formula  symmetry  functional  result
LaFe9Si4  I4/mcm  r2SCAN+DMFT at 600 K with a fixed double counting  magnetic ions' share of the states at the poorer edge of the gap by DMFT, taken as 0 if there is no gap or a wide band sets it 0.00 %; mean lasting moment of the Fe atoms by DMFT 0.83 μB
FeBa₃SbO₇  I4mm, tetragonal  PBEsol+DMFT at 600 K  magnetic ions' share of the states at the poorer edge of the gap by DMFT, taken as 0 if there is no gap or a wide band sets it 0.00 %